First-principles data

rock-salt MgO, Cu_Mg defect, charge +1, spin 1, about Oh symmetry
functional: HSE
net spin on all the Cu atoms: 1.02 electrons
net spin on all the Mg atoms: 0.01 electrons
net spin on all the O atoms: 0.97 electrons

an O vacancy near the interface of amorphous ZrO2 on amorphous SiO2, 1.3 Å into the amorphous ZrO2 from interface 2, at a site bonded to 3 Zr, Fermi level at the VBM of amorphous ZrO2, against O2 molecules
functional: HSE
remark: one site in one model; the defect moves or rebonds away from this site; a nearby site is lower; a lower state of another sort isn't counted; a lower structure may be missing; not checked against measurements
formation energy (charge +2): -3.80 eV

gas-phase dissociative ionization e⁻ + VCpF → VF + Cp⁺ + 2 e⁻
functional: r2SCAN-D4//ωB97X-D3(BJ)
remark: not checked against measurements
thermochemical threshold energy at 0 K: 12.67 eV

Co_6 on clean rutile TiO2(110), no chemical reaction with the support
functional: r2SCAN+rVV10
remark: this method missed its lab check; depends on the slab's thickness
energy of the heaped or upright form less the flat-lying form: 0.04 eV

monoclinic ZrO2 (space group P21/c), Ga_Zr–V_O, charge +2, spin 1/2, on the O site with 3 Zr at a mean 2.09 Å, about C1 symmetry, nucleus: Zr with 7 O at 2.03 to 2.68 Å, 2.68 Å from the atom with the most spin
functional: HSE
remark: the isotropic part is numerically unsure by about 3 MHz; the isotropic part lacks core polarization
isotropic ⁹¹Zr hyperfine coupling a: 2.82 MHz

clean (110) surface of GaAs, surface As atom (bonded to 2 Ga and As; 1.0 Å above the adsorbate-free surface's top heavy atom) beside reacted SF6 (split into F3S (with no bond to the surface) and 3 × F (on Ga)), 0.74 nm⁻² coverage
functional: PBEsol ΔSCF on r2SCAN+rVV10 geometries
remark: its lab check passed, but had no case like this; its calibration, in a metal, may not carry over; other products may be lower
core-level As 3d5/2 binding energy (from the vacuum level of the adsorbate-free surface, calibrated to one measured line): 46.00 eV

monoclinic Ga2O3, Sr_Ga defect, charge +1, spin 1, on the Ga site with 6 O at a mean 2.00 Å, about Cs symmetry, nucleus: Ga with 6 O at 1.92 to 2.07 Å, 3.24 Å from the atom with the most spin, mean of 2 alike
functional: r2SCAN on HSE06 geometries
remark: a lower, rearranged state exists
quadrupole coupling eQVzz/h of ⁶⁹Ga: 9.31 MHz
net spin on the atom (in its Voronoi cell): -0.004 electrons

interfacial Si at coincident Rh(111)/TiN(001), one solute per 1.00 nm² of interface, lattice-matched at 16:11 surface cells with a 4.3° twist, mismatch strain of 2.4% and -0.8% taken up by TiN
functional: RPBE
remark: the same calculation in r2SCAN missed its lab check; an idealized interface, with no sites tried inside the TiN
Rice-Wang change in the work of separation per solute atom (negative if embrittling) (solute on the Rh fracture surface): -0.21 eV

wet-etch step in which liquid water breaks the Si-H bond of the silicon model cluster Si(SiH3)3-H, direct reaction in pure water with 2 more waters included explicitly, no intermediate adduct
functional: ωB97M-V/SMD//B3LYP-D4
remark: this method missed its lab check; the change with temperature is unreliable
Gibbs energy barrier at 80 °C (largest rise from the reactants or any minimum reached first): 167.7 kJ/mol
log10 of the Eyring rate per bond in s⁻¹ (80 °C, in pure water): -11.9
Gibbs energy barrier at 160 °C (largest rise from the reactants or any minimum reached first): 182.0 kJ/mol
log10 of the Eyring rate per bond in s⁻¹ (160 °C, in pure water): -9.0

interstitial O in amorphous InGaZnO4 (cooled at 270 K/ps), charge -2, as an oxide ion, with O bonded to Ga at 1.85 Å, Ga at 1.94 Å, Ga at 1.94 Å
functional: r²SCAN
remark: a learned potential made the glass
highest harmonic wavenumber of the defect's atoms, with the host held: 685 cm-1
Bader charge of that O: -1.33 e

reaction MoCp2Cl2* → MoCp2Cl* + Cl* on Mo(110)
functional: RPBE//rev-vdW-DF2
remark: this method puts whole depositions too far uphill; an adsorbate's ring lies on the surface, and has nearly left its metal
reaction energy (each species adsorbed separately): -2.55 eV

Ru2Al3 (space group I4/mmm), interstitial He, another low site, He next to 1 Al and 1 Ru, 1.14 Å from the nearest ideal Al site
functional: RPBE on rescaled r2SCAN geometries
remark: not checked against measurements
relative energy (above r2SCAN's most stable site, which has He next to 2 Ru; without zero-point energy): 0.11 eV